DFT results

Ga₃AlPAs₃ (R3m, No. 160), V_P×, 32-atom cell, μi = μi(pure element) by GGA-PBEsol → E_f 3.0 eV
CsTlClI (P4mm, No. 99), V_I×, 32-atom cell, μi = μi(pure element) by r²SCAN (remark: doubtful: it includes the strain energy of another functional's geometry) → E_f 3.1 eV
BeMg₂S₂Se (P3m1, No. 156), Mg_Be×, 24-atom cell, μi = μi(pure element) by GGA-PBE → E_f -1.4 eV
Mo₂STe₃ (P3m1, No. 156), V_Mo× (next to 3 S and 3 Te), 24-atom cell, μi = μi(pure element) by GGA-PBE (remark: doubtful: it includes the strain energy of another functional's geometry) → E_f 3.7 eV